Computed values

TiRu2Ni3Al4, (110) film, about 8 Å thick, with Pt for the outermost Al; r2SCAN; average DOS within approximately ±0.2 eV of the Fermi level: 0.747 states/eV per atom
SrIr2In2 (space group I4/mmm); r2SCAN; heat of formation: -0.43 eV/atom